DFT results

When Cl substituting for I (site 2 of 2) in EuLaI4 (C2/c) (1 in 16) is calculated with DFT (PBEsol) (remark: doubtful), the electronic density of states near the Fermi level (within about 0.4 eV) is 0.629 states/eV per atom.
We ran DFT (PBEsol) on Ba5SnGe2 (Fmmm) and found that its electronic density of states near the Fermi level (within about 0.4 eV) is 0.596 states/eV per atom.
We ran HSEsol on Ge_Sn in Ti5Ga2Sn (Fmmm) (site fraction 1/4) and found that its electronic density of states near the Fermi level (within about 0.4 eV) is 0.681 states/eV per atom.
We ran DFT (PBEsol) on P_i^{×} in TaNbMo5P7 (P3m1) (42-atom host supercell) and found that its electronic density of states near the Fermi level (within about 0.4 eV) is 0.464 states/eV per atom.
We ran r²SCAN+rVV10 on a neutral Co-on-Pt antisite in Fe2CoPt (I-4m2) (36-atom cell) and found that its electronic density of states near the Fermi level (within about 0.4 eV) is 0.721 states/eV per atom, its spin polarization near EF is -64.06 %, its net spin magnetic moment per cell is 75.25 μB and its largest local spin magnetic moment μ_spin is 3.130 μB.
When P_N (site 3 of 8) in Ta2WMo5N8 (P3m1) (12.5% P doping) is calculated with vdW-DF3-opt2, the electronic density of states near the Fermi level (within about 0.4 eV) is 0.414 states/eV per atom.
When V_C^{×} (site 2 of 2) in Hf8C3N2 (C2/m) (26-atom host supercell) is calculated with optB88-vdW, the electronic density of states near the Fermi level (within about 0.4 eV) is 0.527 states/eV per atom.
We ran HSE03 on Pb_Ga in SrIrGaO6 (P312) (site fraction 1/6) (remark: doubtful: this method may have relaxed the cell to another structure than the given one) and found that its electronic density of states near the Fermi level (within about 0.4 eV) is 0.342 states/eV per atom.
When Y4SnSbSe2 (P2/m) is calculated with r²SCAN+SOC, the electronic density of states near the Fermi level (within about 0.4 eV) is 0.269 states/eV per atom.
When V_Al^{×} in Au7CuAl2 (I4/mmm) (30-atom host supercell) is calculated with r2SCAN meta-GGA, the electronic density of states near the Fermi level (within about 0.4 eV) is 0.307 states/eV per atom.
When N substituting for C in Ti2C (R-3m) (1 in 12) is calculated with DFT (PBEsol) (remark: doubtful: it relaxed to a cell whose proportions differ from the given one's by over 8%), the electronic density of states near the Fermi level (within about 0.4 eV) is 0.652 states/eV per atom.
When NiAg2Cu2Ir2 (Cm) is calculated with HSE06 hybrid DFT, the electronic density of states near the Fermi level (within about 0.4 eV) is 0.593 states/eV per atom.